DFT results

[r2SCAN+rVV10] clean (111) surface of copper, pentakis(dimethylamido)tantalum adsorbed, lateral cell area: 0.88 nm² (remark: crowded by its periodic images): shortest distance from the molecule's H to the surface's Cu = 2.33 Å, net Bader charge of the adsorbed molecule = 0.00 e